Simulation summary

r2SCAN run on (100) face of bcc tungsten carrying 8.1 C atoms/nm² annealed from a random as-deposited configuration, averaged over 2 independent structures, in-plane cell area 161 Å² (remark: the bare face reconstructs in this cell) finished: avg. W-C bond length, deposit–substrate = 2.21 Å